DFT results

We ran r2SCAN on Ga3Rh4Mg2 (C2/m, monoclinic) and found that its Rh 4d projected DOS at the Fermi level (states/eV per Rh atom) is 0.36, its Ga 4s projected DOS at the Fermi level (states/eV per Ga atom) is 0.052 and its Ga 4p projected DOS at the Fermi level (states/eV per Ga atom) is 0.23.

When ZnNiCa4 (C2/c, monoclinic) is calculated with r2SCAN, the Ca 3d projected DOS at the Fermi level (states/eV per Ca atom) is 0.48, the Ni 3d projected DOS at the Fermi level (states/eV per Ni atom) is 0.21 and the Zn 3d projected DOS at the Fermi level (states/eV per Zn atom) is 0.004.